scalar-relativistic PBE0 run on an isolated pair of neutral Ca and Te atoms, lowest electronic state found, relative to the separate atoms (remark: not checked against measurements) finished: pair interaction energy at an interatomic distance of 0.6 Å = 1034.4 eV, pair interaction energy at an interatomic distance of 0.7 Å = 614.5 eV, pair interaction energy at an interatomic distance of 0.8 Å = 390.0 eV, pair interaction energy at an interatomic distance of 0.9 Å = 259.2 eV, pair interaction energy at an interatomic distance of 1 Å = 177.2 eV, pair interaction energy at an interatomic distance of 1.1 Å = 122.1 eV
scalar-relativistic CCSD(T) run on Tc + Bi system (two neutral atoms in free space), zero of energy at infinitely separated atoms, lowest electronic state obtained (remark: not checked against measurements; lacks spin-orbit coupling, which matters here; less sure, as one determinant describes the pair poorly) finished: pair interaction energy at an interatomic distance of 1.6 Å = 26.02 eV
scalar-relativistic MP2 run on Mg + Xe system (two neutral atoms in free space), zero of energy at infinitely separated atoms, lowest electronic state obtained (remark: not checked against measurements) finished: pair interaction energy at an interatomic distance of 3 Å = 0.403 eV, pair interaction energy at an interatomic distance of 3.25 Å = 0.206 eV, pair interaction energy at an interatomic distance of 3.5 Å = 0.095 eV, pair interaction energy at an interatomic distance of 3.75 Å = 0.034 eV, pair interaction energy at an interatomic distance of 4 Å = 0.003 eV
scalar-relativistic LDA run on F + Ba system (two neutral atoms in free space), zero of energy at infinitely separated atoms, lowest electronic state obtained (remark: not checked against measurements) finished: pair interaction energy at an interatomic distance of 0.5 Å = 950.5 eV, pair interaction energy at an interatomic distance of 0.6 Å = 547.3 eV, pair interaction energy at an interatomic distance of 0.7 Å = 336.4 eV, pair interaction energy at an interatomic distance of 0.8 Å = 204.4 eV, pair interaction energy at an interatomic distance of 0.9 Å = 120.8 eV, pair interaction energy at an interatomic distance of 1 Å = 70.31 eV
scalar-relativistic PBE0 run on Zn + I system (two neutral atoms in free space), zero of energy at infinitely separated atoms, lowest electronic state obtained (remark: not checked against measurements) finished: pair interaction energy at an interatomic distance of 1.3 Å = 44.61 eV, pair interaction energy at an interatomic distance of 1.4 Å = 29.06 eV, pair interaction energy at an interatomic distance of 1.5 Å = 18.76 eV, pair interaction energy at an interatomic distance of 1.6 Å = 11.84 eV, pair interaction energy at an interatomic distance of 1.8 Å = 3.994 eV, pair interaction energy at an interatomic distance of 2 Å = 0.481 eV
scalar-relativistic CCSD(T) run on Ar + La system (two neutral atoms in free space), zero of energy at infinitely separated atoms, lowest electronic state obtained (remark: not checked against measurements) finished: pair interaction energy at an interatomic distance of 1.5 Å = 31.09 eV, pair interaction energy at an interatomic distance of 1.6 Å = 22.30 eV, pair interaction energy at an interatomic distance of 1.8 Å = 11.46 eV, pair interaction energy at an interatomic distance of 2 Å = 5.816 eV, pair interaction energy at an interatomic distance of 2.4 Å = 1.469 eV, pair interaction energy at an interatomic distance of 2.6 Å = 0.721 eV
scalar-relativistic Hartree-Fock run on an isolated pair of neutral P and Pt atoms, lowest electronic state found, relative to the separate atoms (remark: not checked against measurements; lacks spin-orbit coupling, which matters here) finished: pair interaction energy at an interatomic distance of 1 Å = 126.8 eV, pair interaction energy at an interatomic distance of 1.1 Å = 78.17 eV, pair interaction energy at an interatomic distance of 1.2 Å = 48.34 eV, pair interaction energy at an interatomic distance of 1.3 Å = 29.79 eV, pair interaction energy at an interatomic distance of 1.4 Å = 17.84 eV, pair interaction energy at an interatomic distance of 1.5 Å = 10.24 eV
scalar-relativistic r2SCAN run on Zn + Tc system (two neutral atoms in free space), zero of energy at infinitely separated atoms, lowest electronic state obtained (remark: not checked against measurements) finished: pair interaction energy at an interatomic distance of 0.3 Å = 8201.4 eV, pair interaction energy at an interatomic distance of 0.35 Å = 5517.7 eV, pair interaction energy at an interatomic distance of 0.4 Å = 3817.4 eV, pair interaction energy at an interatomic distance of 0.45 Å = 2730.8 eV, pair interaction energy at an interatomic distance of 0.5 Å = 2011.0 eV, pair interaction energy at an interatomic distance of 0.6 Å = 1062.3 eV
scalar-relativistic CCSD(T) run on isolated neutral Bi–Bi diatomic system, zero of energy at infinitely separated atoms, lowest electronic state obtained (remark: not checked against measurements; lacks spin-orbit coupling, which matters here) finished: pair interaction energy at an interatomic distance of 2 Å = 4.886 eV, pair interaction energy at an interatomic distance of 2.2 Å = 0.195 eV, pair interaction energy at an interatomic distance of 2.4 Å = -1.761 eV, pair interaction energy at an interatomic distance of 2.6 Å = -2.052 eV
scalar-relativistic LDA run on C + V system (two neutral atoms in free space), zero of energy at infinitely separated atoms, lowest electronic state obtained (remark: not checked against measurements) finished: pair interaction energy at an interatomic distance of 0.1 Å = 10046.8 eV, pair interaction energy at an interatomic distance of 0.125 Å = 7039.3 eV, pair interaction energy at an interatomic distance of 0.15 Å = 5173.4 eV, pair interaction energy at an interatomic distance of 0.2 Å = 3021.1 eV, pair interaction energy at an interatomic distance of 0.25 Å = 1880.7 eV, pair interaction energy at an interatomic distance of 0.3 Å = 1234.7 eV
scalar-relativistic MP2 run on an isolated pair of neutral Al and P atoms, lowest electronic state found, relative to the separate atoms (remark: not checked against measurements) finished: pair interaction energy at an interatomic distance of 0.125 Å = 9980.7 eV, pair interaction energy at an interatomic distance of 0.15 Å = 7343.7 eV, pair interaction energy at an interatomic distance of 0.2 Å = 4301.2 eV, pair interaction energy at an interatomic distance of 0.25 Å = 2702.6 eV, pair interaction energy at an interatomic distance of 0.3 Å = 1806.2 eV, pair interaction energy at an interatomic distance of 0.35 Å = 1277.4 eV
scalar-relativistic PBE0 run on Lu + Bi system (two neutral atoms in free space), zero of energy at infinitely separated atoms, lowest electronic state obtained (remark: not checked against measurements) finished: pair interaction energy at an interatomic distance of 0.45 Å = 7790.1 eV, pair interaction energy at an interatomic distance of 0.5 Å = 5447.1 eV, pair interaction energy at an interatomic distance of 0.6 Å = 2792.8 eV, pair interaction energy at an interatomic distance of 0.7 Å = 1548.9 eV, pair interaction energy at an interatomic distance of 0.8 Å = 899.3 eV, pair interaction energy at an interatomic distance of 0.9 Å = 542.5 eV
scalar-relativistic ωB97M-V run on an isolated pair of neutral Rb and Te atoms, lowest electronic state found, relative to the separate atoms (remark: not checked against measurements) finished: pair interaction energy at an interatomic distance of 2.2 Å = 2.141 eV, pair interaction energy at an interatomic distance of 2.4 Å = -0.076 eV, pair interaction energy at an interatomic distance of 2.6 Å = -1.252 eV
scalar-relativistic PBE0 run on C + Kr system (two neutral atoms in free space), zero of energy at infinitely separated atoms, lowest electronic state obtained (remark: not checked against measurements) finished: pair interaction energy at an interatomic distance of 0.9 Å = 71.56 eV, pair interaction energy at an interatomic distance of 1 Å = 44.45 eV, pair interaction energy at an interatomic distance of 1.1 Å = 27.52 eV, pair interaction energy at an interatomic distance of 1.2 Å = 17.07 eV, pair interaction energy at an interatomic distance of 1.3 Å = 10.63 eV, pair interaction energy at an interatomic distance of 1.4 Å = 6.649 eV
scalar-relativistic CCSD(T) run on C + Ta system (two neutral atoms in free space), zero of energy at infinitely separated atoms, lowest electronic state obtained (remark: not checked against measurements; lacks spin-orbit coupling, which matters here) finished: pair interaction energy at an interatomic distance of 0.8 Å = 121.1 eV, pair interaction energy at an interatomic distance of 0.9 Å = 69.96 eV, pair interaction energy at an interatomic distance of 1 Å = 39.66 eV, pair interaction energy at an interatomic distance of 1.1 Å = 21.10 eV, pair interaction energy at an interatomic distance of 1.2 Å = 9.819 eV, pair interaction energy at an interatomic distance of 1.3 Å = 2.956 eV
scalar-relativistic CCSD(T) run on Ca + Lu system (two neutral atoms in free space), zero of energy at infinitely separated atoms, lowest electronic state obtained (remark: not checked against measurements) finished: pair interaction energy at an interatomic distance of 1.6 Å = 15.32 eV, pair interaction energy at an interatomic distance of 1.8 Å = 8.137 eV, pair interaction energy at an interatomic distance of 2 Å = 4.516 eV, pair interaction energy at an interatomic distance of 2.6 Å = 0.845 eV, pair interaction energy at an interatomic distance of 2.8 Å = 0.444 eV